At the DFT (PBEsol) level, NaAgAl₂S₂Te₂ (space group #5) shows a static dielectric constant of 9.6. At the DFT (PBEsol) level, titanium dioxide(B) (space group #12) (+1% [001] uniaxial strain) shows a static dielectric constant of 31.2. As measured, unstrained TiO2 (phase not stated) has a static permittivity of 85 (at 10 GHz).